[r²SCAN] CuNi2Zn (space group Fm-3m): formation energy from the elements = -0.10 eV per atom
[r²SCAN] CrNaO4 (space group Cmcm): formation energy from the elements = -1.55 eV per atom
[r2SCAN+D4] BrCuS (space group P21/c): formation energy from the elements = -0.17 eV per atom
[r²SCAN] LiN4Ta3 (space group Pnnm): formation energy from the elements = -1.37 eV per atom
[GGA-PBE] BaLi2Pd (space group P4/nmm): formation energy from the elements = -0.24 eV per atom
[r2SCAN+rVV10] Br3Cs2Ge2I3 (space group R3m): formation energy from the elements = -1.07 eV per atom
[r²SCAN] BaGeMn (space group Amm2): formation energy from the elements = -0.46 eV per atom
[r2SCAN+U] U8O19 (space group P63/mcm): formation energy from the elements = -3.51 eV per atom
[GGA-PBE] MnF2 (manganese(II) fluoride) (space group I4/mcm): formation energy from the elements = -2.26 eV per atom [lab value: MnF2 (P42/mnm): formation enthalpy = -803 kJ/mol (298 K)]
[GGA-PBE] AgO (silver(II) oxide) (space group Pm-3m): formation energy from the elements = 0.17 eV per atom [lab value: Ag2O2 (P21/c): formation enthalpy = -5.8 kcal/mol (298 K)]
[r²SCAN] MgMoTeO6 (space group P21212): formation energy from the elements = -2.03 eV per atom
[r2SCAN+rVV10] CoITe (space group Pmmn): formation energy from the elements = -0.14 eV per atom